At the PBE0 level, Cs2As2P (Fmmm) (remark: doubtful: it includes the strain energy of another functional's geometry) shows an enthalpy of mixing ΔH_mix from the Fmmm end members Cs2As3 and Cs2P3 of 21.60 meV/atom. At the HSE level, Cs2AsP2 (C2/m) (remark: doubtful: the cell and its end members may not have kept one structure) shows an enthalpy of mixing ΔH_mix from the Fmmm end members Cs2As3 and Cs2P3 of 19.69 meV/atom.